Calculated properties

- F-43m CdTe(110) on R-3m Ca2PI(10-14): r2SCAN+rVV10 with HSE06 band edges valence offset (film less substrate) 0.0946 eV, conduction offset (film less substrate) -0.939 eV
- Ga4GeO8(20-1) on magnesium telluride (11-20), lattice match 3: r2SCAN+rVV10 with HSE06 band edges valence offset (film less substrate) -3.66 eV, conduction offset (film less substrate) -2.52 eV